antiperovskite AsMg3N [Pm-3m, No. 221] by r²SCANh → magnetic moment per atom 0.00 μ_B/atom
orthorhombic Al2AsRb3Se3 [Pnma, No. 62] by r²SCAN+rVV10 → mass density 3.70 g/cm^3, E_hull (compound itself excluded from the hull) 34 meV atom⁻¹, cohesive energy 3.53 eV atom⁻¹
monoclinic Al2MgN4Si [Pc, No. 7] by HSE06 hybrid DFT → computed minimum direct band gap 5.50 eV, mass density 3.22 g/cm^3, E_hull (compound itself excluded from the hull) 27 meV atom⁻¹
layered perovskite O7Sm2Ti2 by r2SCAN meta-GGA (remark: 4f moments left out) → magnetic moment per atom 0.00 μ_B/atom
tetragonal AuFe2Pd [P4mm, No. 99] by r2SCAN meta-GGA → maximum atomic magnetic moment μ_max 3.14 Bohr magnetons, saturation magnetization 1.29 T, abs((N_↑ − N_↓)/(N_↑ + N_↓)) at EF 67 %, energy advantage of parallel spin alignment over the best alternative arrangement 9.8 meV per magnetic atom
Nd8O9Se3 [P21/m] by r2SCAN meta-GGA → G 50 GPa, Young's modulus 126 GPa
monoclinic Al2C36MgSi34 [Cm, No. 8] by r²SCANh → mass density 3.20 g/cm^3, E_hull (compound itself excluded from the hull) 75 meV atom⁻¹
rhombohedral Ir3S2Te6 [R-3, No. 148] by r2SCAN meta-GGA → B0 86 GPa
Rh6InAl4Sn [Pmmm], (001) surface by PET-MAD, on structures that it relaxed and DFT didn't (remark: on (001), nearest to Rh) → MLIP activation barrier Ea for H2 dissociation from the gas phase at MLIP-optimized geometries 1.09 eV, transition-state energy ETS for dissociative adsorption of H2 (ML force field for both relaxation and energies) 1.09 eV
monoclinic GeSi8Sn [Cm, No. 8] by r2SCAN meta-GGA → mass density 3.20 g/cm^3, E_hull (compound itself excluded from the hull) 50 meV atom⁻¹, cohesive energy 4.40 eV atom⁻¹
tetragonal Be4GeS6 [I-42d, No. 122] by HSE06 hybrid DFT → computed Eg 3.31 eV
tetragonal Al2GeMgN4 [I-42m, No. 121] by r2SCAN meta-GGA → cell volume per atom 11.0 Å^3/atom
monoclinic Nd2O9Ti3 [Cm, No. 8], (010)-oriented surface by r2SCAN meta-GGA → surface energy per unit area 2.89 J m⁻²
monoclinic AgGa2NaO4 [P2_1, No. 4] by HSE06 hybrid DFT → cell volume per atom 13.5 Å^3/atom
TiTa3Si2 [P21/m], (001) surface by r2SCAN meta-GGA → surface energy per unit area 2.62 J m⁻²
tetragonal MgO2Zn [P4/mmm, No. 123] by HSE06 hybrid DFT → formation energy per atom -2.11 eV atom⁻¹